First-principles data

r²SCAN gives the neutral palladium self-interstitial (Pd_i) in NaLuPd6O8 [#200] (relative to the pure elements, supercell of 32 atoms) an E_f of 4.27 eV.
GGA-PBEsol gives Ti6GeSi2 [P31m] a DOS near E_F (about ±0.4 eV) of 0.703 states/eV per atom.
DFT-LDA gives a (100) slab of Ba2In3Bi2 (~12 Å thick, indexed on the ordered crystal's axes, outermost Bi replaced by As) (remark: doubtful) a DOS near E_F (about ±0.2 eV) of 0.412 states/eV per atom.
TASK predicts that SnC6Si [#82] has an electron effective mass of 0.82 m_0.